Simulation summary

When a defect pair of oxygen-site fluorine and a hydrogen interstitial (F_O–H_i) in wurtzite beryllium monoxide (charge 0, atom: Be with 1 F at 1.56 Å and 3 O at 1.62 Å, 1.6 Å from the defect) is calculated with HSE06 ΔSCF on r2SCAN geometries (remark: such values missed their lab check, which had only other elements), the Be 1s core-level binding energy shift from the defect-free crystal is 0.41 eV.